First-principles data

h-BN [P63/mmc], Mg on B's site next to interstitial H, at the measured lattice, charge 0 / r²SCAN (remark: such values missed their lab check, which had only other elements) / initial-state B 1s core-level binding-energy shift relative to the perfect crystal, averaged over 2 atoms 2.4 Å from the defect center 0.13 eV / initial-state B 1s core-level binding-energy shift relative to the perfect crystal, averaged over 2 atoms 2.6 Å from the defect center -0.80 eV / initial-state B 1s core-level binding-energy shift relative to the perfect crystal, averaged over 2 atoms 2.7 Å from the defect center -0.85 eV / initial-state B 1s core-level shift ΔEB with respect to the perfect crystal for the atom at 3.5 Å from the defect centre 0.73 eV / initial-state B 1s core-level binding-energy shift relative to the perfect crystal, averaged over 2 atoms 3.7 Å from the defect center 0.67 eV